Computed values

According to ωB97M-V/SMD//B3LYP-D4, the hydrolytic cleavage by H$_{3}$O⁺(aq) of the Si–O bond in Si(NHSiH$_{3}$)(OSiH$_{3}$)(OH)-OSiH$_{3}$ (a molecular model of SiO_xN_y) (3 extra explicit H2O, [etchant] = 1 M, associative pathway) (remark: this method missed its lab check; the change with temperature is unreliable) has a ΔG‡(80 °C, largest rise from reactants or any earlier minimum) of 66.0 kJ mol⁻¹, a log10 of the Eyring rate constant per bond (s⁻¹) at 80 °C and 1 M etchant of 3.1, a ΔG‡(160 °C, largest rise from reactants or any earlier minimum) of 81.3 kJ mol⁻¹ and a log10 of the Eyring rate constant per bond (s⁻¹) at 160 °C and 1 M etchant of 3.2.